Calculated properties

Crystal, System, Theory, Remark, Result
gas-phase oxidative addition Ir(EtCp)(CO) + CH4 → IrH(EtCp)(CH3)(CO), -, transition-state theory with Eckart tunneling on PW6B95-D3(BJ)//ωB97X-D3(BJ), "the same calculation in ωB97M-V missed its lab check on rates; needs a change of spin, so may be far slower; may be far slower at low pressure; a path in another spin may be far faster; strong spin-orbit coupling is left out", "log10 of the rate constant in cm³ molecule⁻¹ s⁻¹ (100 °C, triplet path, high-pressure limit) -33.2; log10 of the rate constant in cm³ molecule⁻¹ s⁻¹ (200 °C, triplet path, high-pressure limit) -28.9; log10 of the rate constant in cm³ molecule⁻¹ s⁻¹ (300 °C, triplet path, high-pressure limit) -25.9; log10 of the rate constant in cm³ molecule⁻¹ s⁻¹ (400 °C, triplet path, high-pressure limit) -23.8"
vapor-phase ligand metathesis of Sn(CH3)4 with AlCl3 giving Sn(CH3)3Cl and Al(CH3)Cl2, -, transition-state theory with Eckart tunneling on r2SCAN-D4//ωB97X-D3(BJ), "not checked against measurements; overstated, as the saddle lies below the reactants", "log10 of the rate constant in cm³ molecule⁻¹ s⁻¹ (100 °C, high-pressure limit) -15.0; log10 of the rate constant in cm³ molecule⁻¹ s⁻¹ (200 °C, high-pressure limit) -14.9; log10 of the rate constant in cm³ molecule⁻¹ s⁻¹ (300 °C, high-pressure limit) -14.8; log10 of the rate constant in cm³ molecule⁻¹ s⁻¹ (400 °C, high-pressure limit) -14.7"
"gas-phase reaction MoO2(acac)2 + HCHO ⟶ Mo(HCOO)(acac)2(OH), an addition", acac: acetylacetonate, transition-state theory with Eckart tunneling on PW6B95-D3(BJ)//ωB97X-D3(BJ), "not checked against measurements; needs a change of spin, so may be far slower; may be far slower at low pressure; a path in another spin may be far faster", "log10 of the rate constant in cm³ molecule⁻¹ s⁻¹ (100 °C, triplet path, high-pressure limit) -44.4; log10 of the rate constant in cm³ molecule⁻¹ s⁻¹ (200 °C, triplet path, high-pressure limit) -37.9; log10 of the rate constant in cm³ molecule⁻¹ s⁻¹ (300 °C, triplet path, high-pressure limit) -33.7; log10 of the rate constant in cm³ molecule⁻¹ s⁻¹ (400 °C, triplet path, high-pressure limit) -30.6"
gas-phase proton-transfer reaction SiH2I2 + CH3CH2OH → SiH2IOCH2CH3 + HI, -, transition-state theory with Eckart tunneling on CCSD(T)//ωB97X-D3(BJ), "the same calculation in ωB97M-V missed its lab check on rates; its basis overbinds saddles with such heavy atoms, so the barrier is probably too low", "log10 of the rate constant in cm³ molecule⁻¹ s⁻¹ (100 °C, high-pressure limit) -18.5; log10 of the rate constant in cm³ molecule⁻¹ s⁻¹ (200 °C, high-pressure limit) -17.8; log10 of the rate constant in cm³ molecule⁻¹ s⁻¹ (300 °C, high-pressure limit) -17.3; log10 of the rate constant in cm³ molecule⁻¹ s⁻¹ (400 °C, high-pressure limit) -16.9"
gas-phase reaction Hf(CH3O)(MeCp)2(CH3) + SiH3OSiOSiH3 → Hf(Si(CH3)(OSiH3)2)(CH3O)(MeCp)2, "second reactant: a molecular model of a twofold Si, which is a silylene; surface modeled: silica", transition-state theory with Eckart tunneling on PBE0-D3(BJ)//ωB97X-D3(BJ), "not checked against measurements; overstated, as the saddle lies below the reactants", "log10 of the rate constant in cm³ molecule⁻¹ s⁻¹ (100 °C, high-pressure limit) -15.3; log10 of the rate constant in cm³ molecule⁻¹ s⁻¹ (200 °C, high-pressure limit) -15.6; log10 of the rate constant in cm³ molecule⁻¹ s⁻¹ (300 °C, high-pressure limit) -15.8; log10 of the rate constant in cm³ molecule⁻¹ s⁻¹ (400 °C, high-pressure limit) -15.9"
gas-phase protolysis Pt(CH3)(NH2)(cod) + NH3 → Pt(NH2)2(cod) + CH4, "cod: 1,5-cyclooctadiene", transition-state theory with Eckart tunneling on r2SCAN-D4//ωB97X-D3(BJ), the same calculation in ωB97M-V missed its lab check on rates, "log10 of the rate constant in cm³ molecule⁻¹ s⁻¹ (100 °C, high-pressure limit) -37.1; log10 of the rate constant in cm³ molecule⁻¹ s⁻¹ (200 °C, high-pressure limit) -32.5; log10 of the rate constant in cm³ molecule⁻¹ s⁻¹ (300 °C, high-pressure limit) -29.3; log10 of the rate constant in cm³ molecule⁻¹ s⁻¹ (400 °C, high-pressure limit) -27.0"
the gas-phase ligand exchange MoCp2Cl2 + Si2H6 → MoHCp2Cl + SiH3SiH2Cl, -, transition-state theory with Eckart tunneling on PW6B95-D3(BJ)//ωB97X-D3(BJ), not checked against measurements, "log10 of the rate constant in cm³ molecule⁻¹ s⁻¹ (100 °C, high-pressure limit) -31.9; log10 of the rate constant in cm³ molecule⁻¹ s⁻¹ (200 °C, high-pressure limit) -28.4; log10 of the rate constant in cm³ molecule⁻¹ s⁻¹ (300 °C, high-pressure limit) -26.1; log10 of the rate constant in cm³ molecule⁻¹ s⁻¹ (400 °C, high-pressure limit) -24.5"
the gas-phase ligand exchange VOCl3 + Al(N(CH3)2)3 → VO(N(CH3)2)Cl2 + Al(N(CH3)2)2Cl, -, transition-state theory with Eckart tunneling on r2SCAN-D4//ωB97X-D3(BJ), "not checked against measurements; one step's saddle wasn't found in DFT; overstated, as the saddle lies below the reactants", "log10 of the rate constant in cm³ molecule⁻¹ s⁻¹ (100 °C, high-pressure limit) -11.1; log10 of the rate constant in cm³ molecule⁻¹ s⁻¹ (200 °C, high-pressure limit) -12.2; log10 of the rate constant in cm³ molecule⁻¹ s⁻¹ (300 °C, high-pressure limit) -12.9; log10 of the rate constant in cm³ molecule⁻¹ s⁻¹ (400 °C, high-pressure limit) -13.4"
gas-phase proton-transfer reaction W(OH)3Br2 + H2O → W(OH)4Br + HBr, -, transition-state theory with Eckart tunneling on ωB97M-V//ωB97X-D3(BJ), this method missed its lab check on rates; strong spin-orbit coupling is left out, "log10 of the rate constant in cm³ molecule⁻¹ s⁻¹ (100 °C, high-pressure limit) -13.7; log10 of the rate constant in cm³ molecule⁻¹ s⁻¹ (200 °C, high-pressure limit) -13.8; log10 of the rate constant in cm³ molecule⁻¹ s⁻¹ (300 °C, high-pressure limit) -13.9; log10 of the rate constant in cm³ molecule⁻¹ s⁻¹ (400 °C, high-pressure limit) -13.9"
reaction SiH2I2(g) + Si2Cl6(g) → SiHI2SiCl3(g) + SiHCl3(g), -, transition-state theory with Eckart tunneling on PW6B95-D3(BJ)//ωB97X-D3(BJ), not checked against measurements, "log10 of the rate constant in cm³ molecule⁻¹ s⁻¹ (100 °C, high-pressure limit) -50.2; log10 of the rate constant in cm³ molecule⁻¹ s⁻¹ (200 °C, high-pressure limit) -43.0; log10 of the rate constant in cm³ molecule⁻¹ s⁻¹ (300 °C, high-pressure limit) -38.2; log10 of the rate constant in cm³ molecule⁻¹ s⁻¹ (400 °C, high-pressure limit) -34.9"
vapor-phase ligand metathesis of InF3 with SiH(CH3)3 giving InHF2 and SiF(CH3)3, -, transition-state theory with Eckart tunneling on PBE0-D3(BJ)//ωB97X-D3(BJ), "not checked against measurements; overstated, as the saddle lies below the reactants", "log10 of the rate constant in cm³ molecule⁻¹ s⁻¹ (100 °C, high-pressure limit) -10.7; log10 of the rate constant in cm³ molecule⁻¹ s⁻¹ (200 °C, high-pressure limit) -11.5; log10 of the rate constant in cm³ molecule⁻¹ s⁻¹ (300 °C, high-pressure limit) -12.0; log10 of the rate constant in cm³ molecule⁻¹ s⁻¹ (400 °C, high-pressure limit) -12.3"
gas-phase reaction Hf(CH3)2Cp2 + SiCl(OSiH3)3 → Hf(CH3)2CpCl + Si(OSiH3)3(cyclo[CHCHCHCHCH]), second reactant: a molecular model of a chloride; surface modeled: silica, transition-state theory with Eckart tunneling on r2SCAN-D4//ωB97X-D3(BJ), not checked against measurements, "log10 of the rate constant in cm³ molecule⁻¹ s⁻¹ (100 °C, high-pressure limit) -38.8; log10 of the rate constant in cm³ molecule⁻¹ s⁻¹ (200 °C, high-pressure limit) -34.2; log10 of the rate constant in cm³ molecule⁻¹ s⁻¹ (300 °C, high-pressure limit) -31.2; log10 of the rate constant in cm³ molecule⁻¹ s⁻¹ (400 °C, high-pressure limit) -29.1"
gas-phase proton-transfer reaction Ga(CH3)F2 + HF → GaF3 + CH4, -, transition-state theory with Eckart tunneling on PW6B95-D3(BJ)//ωB97X-D3(BJ), the same calculation in ωB97M-V missed its lab check on rates, "log10 of the rate constant in cm³ molecule⁻¹ s⁻¹ (100 °C, high-pressure limit) -20.5; log10 of the rate constant in cm³ molecule⁻¹ s⁻¹ (200 °C, high-pressure limit) -19.0; log10 of the rate constant in cm³ molecule⁻¹ s⁻¹ (300 °C, high-pressure limit) -18.0; log10 of the rate constant in cm³ molecule⁻¹ s⁻¹ (400 °C, high-pressure limit) -17.2"
gas-phase proton-transfer reaction Ga(C2H5)F2 + HF → GaF3 + C2H6, -, transition-state theory with Eckart tunneling on ωB97M-V//ωB97X-D3(BJ), this method missed its lab check on rates, "log10 of the rate constant in cm³ molecule⁻¹ s⁻¹ (100 °C, high-pressure limit) -20.0; log10 of the rate constant in cm³ molecule⁻¹ s⁻¹ (200 °C, high-pressure limit) -18.6; log10 of the rate constant in cm³ molecule⁻¹ s⁻¹ (300 °C, high-pressure limit) -17.6; log10 of the rate constant in cm³ molecule⁻¹ s⁻¹ (400 °C, high-pressure limit) -16.9"
Al(CH3CH(CH3)O)(CH3)2 + HI → Al(CH3CH(CH3)O)(CH3)I + CH4 (gas phase), -, transition-state theory with Eckart tunneling on PW6B95-D3(BJ)//ωB97X-D3(BJ), the same calculation in ωB97M-V missed its lab check on rates, "log10 of the rate constant in cm³ molecule⁻¹ s⁻¹ (100 °C, high-pressure limit) -15.7; log10 of the rate constant in cm³ molecule⁻¹ s⁻¹ (200 °C, high-pressure limit) -15.4; log10 of the rate constant in cm³ molecule⁻¹ s⁻¹ (300 °C, high-pressure limit) -15.1; log10 of the rate constant in cm³ molecule⁻¹ s⁻¹ (400 °C, high-pressure limit) -14.9"
gas-phase ligand exchange Ru(acac)2(CO)2 + SiH(CH3)3 → RuH(acac)(CO)2 + Si(CH3)3(OC(CH3)(CHC(CH3)(O))), acac: acetylacetonate, transition-state theory with Eckart tunneling on PBE0-D3(BJ)//ωB97X-D3(BJ), "not checked against measurements; part of the path wasn't followed, so the barrier may be higher", "log10 of the rate constant in cm³ molecule⁻¹ s⁻¹ (100 °C, high-pressure limit) -26.0; log10 of the rate constant in cm³ molecule⁻¹ s⁻¹ (200 °C, high-pressure limit) -23.8; log10 of the rate constant in cm³ molecule⁻¹ s⁻¹ (300 °C, high-pressure limit) -22.4; log10 of the rate constant in cm³ molecule⁻¹ s⁻¹ (400 °C, high-pressure limit) -21.3"
the gas-phase ligand exchange WCl6 + Al(N(CH3)2)3 → W(N(CH3)2)Cl5 + Al(N(CH3)2)2Cl, -, transition-state theory with Eckart tunneling on ωB97M-V//ωB97X-D3(BJ) (ωB97X-V for some structures), not checked against measurements, "log10 of the rate constant in cm³ molecule⁻¹ s⁻¹ (100 °C, high-pressure limit) -16.7; log10 of the rate constant in cm³ molecule⁻¹ s⁻¹ (200 °C, high-pressure limit) -16.4; log10 of the rate constant in cm³ molecule⁻¹ s⁻¹ (300 °C, high-pressure limit) -16.1; log10 of the rate constant in cm³ molecule⁻¹ s⁻¹ (400 °C, high-pressure limit) -15.9"
"gas-phase silylation Co(acac)2 + SiHCl3 → Co(SiCl3)(acac) + Hacac, with Hacac as the enol form of acetylacetone", "Hacac: acetylacetone (enol), acac: acetylacetonate", transition-state theory with Eckart tunneling on PBE0-D3(BJ)//ωB97X-D3(BJ), not checked against measurements, "log10 of the rate constant in cm³ molecule⁻¹ s⁻¹ (100 °C, high-pressure limit) -31.2; log10 of the rate constant in cm³ molecule⁻¹ s⁻¹ (200 °C, high-pressure limit) -27.8; log10 of the rate constant in cm³ molecule⁻¹ s⁻¹ (300 °C, high-pressure limit) -25.5; log10 of the rate constant in cm³ molecule⁻¹ s⁻¹ (400 °C, high-pressure limit) -23.9"
the gas-phase abstraction Ir(acac)(cod) + CH3 → Ir(CH3C(O)CHC(CH2)O)(cod) + CH4, "acac: acetylacetonate, cod: 1,5-cyclooctadiene", transition-state theory with Eckart tunneling on ωB97M-V//ωB97X-D3(BJ), not checked against measurements, "log10 of the rate constant in cm³ molecule⁻¹ s⁻¹ (100 °C, high-pressure limit) -17.8; log10 of the rate constant in cm³ molecule⁻¹ s⁻¹ (200 °C, high-pressure limit) -16.9; log10 of the rate constant in cm³ molecule⁻¹ s⁻¹ (300 °C, high-pressure limit) -16.2; log10 of the rate constant in cm³ molecule⁻¹ s⁻¹ (400 °C, high-pressure limit) -15.7"
gas-phase silylation Hf(N(CH3)2)3Cp + Si2H6 → Hf(N(CH3)2)2(SiH3)Cp + SiH3N(CH3)2, -, transition-state theory with Eckart tunneling on ωB97M-V//ωB97X-D3(BJ), not checked against measurements, "log10 of the rate constant in cm³ molecule⁻¹ s⁻¹ (100 °C, high-pressure limit) -28.7; log10 of the rate constant in cm³ molecule⁻¹ s⁻¹ (200 °C, high-pressure limit) -26.3; log10 of the rate constant in cm³ molecule⁻¹ s⁻¹ (300 °C, high-pressure limit) -24.7; log10 of the rate constant in cm³ molecule⁻¹ s⁻¹ (400 °C, high-pressure limit) -23.5"
gas-phase reaction of MoF5 with CH3CH(CH3)OH to form Mo(CH3CH(CH3)O)F4 by proton transfer and HF elimination, -, transition-state theory with Eckart tunneling on PW6B95-D3(BJ)//ωB97X-D3(BJ), "the same calculation in ωB97M-V missed its lab check on rates; overstated, as the saddle lies below the reactants", "log10 of the rate constant in cm³ molecule⁻¹ s⁻¹ (100 °C, high-pressure limit) -12.4; log10 of the rate constant in cm³ molecule⁻¹ s⁻¹ (200 °C, high-pressure limit) -13.1; log10 of the rate constant in cm³ molecule⁻¹ s⁻¹ (300 °C, high-pressure limit) -13.5; log10 of the rate constant in cm³ molecule⁻¹ s⁻¹ (400 °C, high-pressure limit) -13.8"
reaction CoCl2(g) + SiHCl3(g) → Co(SiCl3)Cl(g) + HCl(g), -, transition-state theory with Eckart tunneling on CCSD(T)//ωB97X-D3(BJ), "not checked against measurements; its basis overbinds saddles with such heavy atoms, so the barrier is probably too low", "log10 of the rate constant in cm³ molecule⁻¹ s⁻¹ (100 °C, high-pressure limit) -31.9; log10 of the rate constant in cm³ molecule⁻¹ s⁻¹ (200 °C, high-pressure limit) -27.9; log10 of the rate constant in cm³ molecule⁻¹ s⁻¹ (300 °C, high-pressure limit) -25.3; log10 of the rate constant in cm³ molecule⁻¹ s⁻¹ (400 °C, high-pressure limit) -23.4"
"MoOCl3 + N2H4 → Mo(NH2NH)(OH)Cl3 (addition, gas phase)", -, transition-state theory with Eckart tunneling on ωB97M-V//ωB97X-D3(BJ), not checked against measurements; may be far slower at low pressure; the pair may be trapped as a complex, "log10 of the rate constant in cm³ molecule⁻¹ s⁻¹ (100 °C, high-pressure limit) -21.9; log10 of the rate constant in cm³ molecule⁻¹ s⁻¹ (200 °C, high-pressure limit) -20.7; log10 of the rate constant in cm³ molecule⁻¹ s⁻¹ (300 °C, high-pressure limit) -19.8; log10 of the rate constant in cm³ molecule⁻¹ s⁻¹ (400 °C, high-pressure limit) -19.2"
the gas-phase protolysis RuO(NH2)F3 + NH3 → RuO(NH2)2F2 + HF, -, transition-state theory with Eckart tunneling on PBE0-D3(BJ)//ωB97X-D3(BJ), "the same calculation in ωB97M-V missed its lab check on rates; overstated, as the saddle lies below the reactants", "log10 of the rate constant in cm³ molecule⁻¹ s⁻¹ (100 °C, high-pressure limit) -11.3; log10 of the rate constant in cm³ molecule⁻¹ s⁻¹ (200 °C, high-pressure limit) -11.9; log10 of the rate constant in cm³ molecule⁻¹ s⁻¹ (300 °C, high-pressure limit) -12.2; log10 of the rate constant in cm³ molecule⁻¹ s⁻¹ (400 °C, high-pressure limit) -12.4"